formula; system; functional; formation enthalpy [eV atom⁻¹]
Mo₄Se₅S₃; 2D sheet; PET-OMat-S (machine-learned potential); -0.8